* V₂Ru₃Ir₃ (space group Pm), neutral vacancy on the Ir sublattice (v_Ir) (site 1 of 3), relative to the pure elements, supercell of 32 atoms: SCAN+rVV10 (remark: doubtful: it includes the strain energy of another functional's geometry) defect formation enthalpy ΔH_f 3.44 eV
* TiPtNiZn (space group I-4m2), neutral vacancy on the Pt sublattice (VPt), relative to the pure elements, supercell of 32 atoms: r²SCAN defect formation enthalpy ΔH_f 3.05 eV
* Pd3SbO8 (space group R-3m), neutral O interstitial, 24-atom cell, from the pure elements: HSE06 (remark: doubtful: it includes the strain energy of another functional's geometry) defect formation enthalpy ΔH_f 1.48 eV
* Pb4Se3Te (space group I4/mmm), neutral Se vacancy (site 2 of 2), 32-atom cell, from the pure elements: r²SCAN defect formation enthalpy ΔH_f 2.65 eV
* Ca₂Cu₄Si₃P (space group P4mm), neutral Si on the P site (SiP), relative to the pure elements, supercell of 40 atoms: PET-OMAD-S (machine-learned potential) defect formation enthalpy ΔH_f 0.69 eV
* WTiMo₂S₈ (space group P3m1), neutral W on the Mo site (WMo) (site 2 of 2), relative to the pure elements, supercell of 36 atoms: MACE-MPA-0 (machine-learned potential) (remark: doubtful: it includes the strain energy of another functional's geometry) defect formation enthalpy ΔH_f 0.15 eV
* Pt₄Pd₃Al (space group I4/mmm), neutral Al on the Pd site (AlPd) (next to 4 Pd and 8 Pt), relative to the pure elements, supercell of 32 atoms: HSE06 (remark: doubtful: it includes the strain energy of another functional's geometry) defect formation enthalpy ΔH_f -2.87 eV
* MgHfPd₂ (space group P6₃/mmc), neutral Hf on the Mg site (HfMg), relative to the pure elements, supercell of 32 atoms: optB86b-vdW (remark: doubtful: it includes the strain energy of another functional's geometry) defect formation enthalpy ΔH_f 0.36 eV
* RbMgBO₃ (space group P2₁3), neutral Li at an interstitial site (Liᵢ), relative to the pure elements, supercell of 24 atoms: PET-OMat-S+D3(BJ) (machine-learned potential) defect formation enthalpy ΔH_f 0.99 eV
* Pb₃CdSn₃Te₇ (space group P1), neutral vacancy on the Pb sublattice (VPb) (site 2 of 3), relative to the pure elements, supercell of 28 atoms: WC (remark: doubtful: it includes the strain energy of another functional's geometry) defect formation enthalpy ΔH_f 1.51 eV
* Sc₃Rh₄Cu (space group R-3m), neutral Sc on the Rh site (ScRh) (14-fold site), relative to the pure elements, supercell of 32 atoms: r2SCAN+SOC (remark: doubtful: it includes the strain energy of another functional's geometry) defect formation enthalpy ΔH_f 1.79 eV
* InGaAlP₃ (space group Pm), neutral In on the P site (InP) (next to 1 Al, 1 Ga and 2 In), relative to the pure elements, supercell of 24 atoms: PET-OMAD-S (machine-learned potential) defect formation enthalpy ΔH_f 2.92 eV